Simulation summary

Formula  Space group  Case  Theory  Remark  Result
bare monoclinic ZrO2(-111)  -  surface Zr atom (bonded to 6 O, and to Cl of the adsorbate; 1.4 Å below the adsorbate-free surface's top heavy atom; one of 4 alike) beside intact adsorbed HfCl4, coverage 0.75 per nm²  HSE06 ΔSCF on r²SCAN+rVV10 geometries  its lab check passed, but had no case like this; partly dissociated, with a bond stretched by over 18%; its calibration, in a metal, may not carry over; less sure for a transition metal in a compound  Zr 3d5/2 core-electron binding energy (CEBE) from the adsorbate-free substrate's vacuum level on a scale anchored to one measured line 186.78 eV
hydroxylated α-Al2O3(0001), with 15.3 bridging OH per nm²  -  reaction O-H* + (O)2AlCl* → (O)3Al* + HCl (later ligand exchange; following O-H* + AlCl3 → O-AlCl2* + HCl and then O-H* + O-AlCl2* → (O)2AlCl* + HCl; the grafted Al is bonded to two O and one OH of the surface), 1.37 nm² cell  r²SCAN+rVV10  the saddle covers only part of the step  Bader atomic charge Q(O) of the reacting atom in the transition-state structure -1.60 e; Bader atomic charge Q(H) of the reacting atom in the transition-state structure 0.60 e; Bader atomic charge Q(Al) of the reacting atom in the transition-state structure 2.56 e; Bader atomic charge Q(Cl) of the reacting atom in the transition-state structure -0.76 e
TiCl4/H(1 ML, fcc)/Ru(0001)  -  coverage 0.99 per nm², intact  r²SCAN+rVV10  -  distortion energy of the surface on adsorption 0.00 eV; distortion energy of the adsorbate, E_dist,ads 0.00 eV; adsorbate-slab interaction energy, excluding deformation energies -0.49 eV; E_ads,nl (nonlocal dispersion part of the adsorption energy) -0.39 eV; ΔE_ZPE on adsorption 0.01 eV; highest adsorbate harmonic frequency 504 1/cm
α-cristobalite SiO2(101) surface with 4.9 single silanols/nm²  -  etch step (*O)SnF3 + HF(g) + H2O(g) → *OH + H2O(g) + SnF4(g) (HF breaking the last Sn-O back bond, with H2O as the proton's relay; once the site has reacted with 2 HF; Sn in place of the reacting Si atom; the site also has a dative bond to *OH), 1.63 nm² cell  HSE06-D3(BJ)//r²SCAN+rVV10 with a ωB97M-V cluster correction  r2SCAN+rVV10 missed its lab check on barriers; a barrierless path may exist; a better way to the gas may need less; a higher saddle may lie on the way; a lower adsorbed state, with the proton already passed, may exist; a proton is already shared or passed in the adsorbed state; other bonds change too; the saddle covers only a later part of the step  effective barrier (largest energy rise from an earlier to a later state along the pathway, including desorption) 2.71 eV
the reaction Al(C2H5)F* → AlF* + C2H5* on Al-terminated RuAl(100)  -  -  r²SCAN+rVV10//rev-vdW-DF2  the same calculation in rev-vdW-DF2 missed its lab check  intrinsic activation energy of the surface step, from the adsorbed reactant 0.90 eV
atomic chlorine on bare m-HfO2(001)  -  coverage 0.95 per nm²  ωB97M-V//r²SCAN+rVV10  not checked against measurements; the surface is metastable, as it has a lower form; a bond of the surface opens  adsorption energy, negative when adsorption is favourable -2.02 eV; adsorption energy referenced to half a gas-phase Cl2 molecule -0.77 eV
dissociation of adsorbed SiHOC(CH3)(CHC(CH3)(O)) into acac* and SiH* on Mo(111)  -  acac: acetylacetonate  r²SCAN+rVV10//rev-vdW-DF2  the same calculation in rev-vdW-DF2 missed its lab check; the barrier may be far too high, as the path may not begin at the reactant's lowest pose; no saddle, as the path falls straight to the products  peak energy of the proposed reaction pathway with respect to the adsorbed reactant 0.45 eV
wz-GaN with a cation-site Y concentration of 8.33%  -  (0001) film at -1% biaxial strain, one quasi-random Ga44Y4N48 cell  DFT-PBEsol  not checked against measurements  kt² 2.4 %
Bi  R-3m  (01-12) surface, A7 structure, 16.6 Å slab, relaxed in the 1×1 cell, cut between atomic planes 3.07 Å apart, for the Bi atom 0.13 Å below the outermost atom  DFT-r2SCAN  may depend on the slab's thickness  vertical shift from the bulk lattice site (positive towards the vacuum) -0.19 Å; lateral displacement relative to the bulk-terminated position 0.67 Å; Bader charge -0.02 e; minimum Bi-Bi distance 3.03 Å
CoSi2/Al0.67Sc0.33N/CoSi2 stack in short circuit ((0001)-oriented wurtzite film, Si-terminated (111) electrodes)  -  8 cation planes thick, ordered alloy with zigzag chains of the rarer cation, fluorite-type CoSi2 strained to fit the film, abrupt single-domain model, polarized from bottom to top, with one N moved from the film's outermost layer into the electrode at the bottom interface, one per 83 Å², neutral cell  RPBE on r²SCAN+rVV10 geometries  not checked against measurements; an electrode reconstructed  energy to transfer that N atom into the electrode 2.55 eV
amorphous InGaZnO4 (a-InGaZnO4)  -  In atom (bonded to 5 O; 3.80 Å from the defect) at an O vacancy (charge +2; the missing O was bonded to 1 In, 1 Ga and 2 Zn; nearest metals Ga at 2.0 Å, Zn at 2.1 Å, Zn at 2.2 Å, In at 2.4 Å and Ga at 3.5 Å)  LAK on r²SCAN geometries  such values missed their lab check, which had only other elements; a learned potential made the glass  ¹¹⁵In nuclear quadrupole coupling constant (C_Q) -150 MHz
neutral He atom interacting with a neutral La atom in vacuum  -  lowest electronic state found, positive if the La end is positive  scalar-relativistic r²SCAN  -  dipole moment with the atoms 0.8 Å apart 0.67 D; dipole moment with the atoms 0.9 Å apart 1.35 D; dipole moment with the atoms 1 Å apart 1.74 D; dipole moment with the atoms 1.1 Å apart 1.86 D; dipole moment with the atoms 1.2 Å apart 1.75 D; dipole moment with the atoms 1.3 Å apart 1.52 D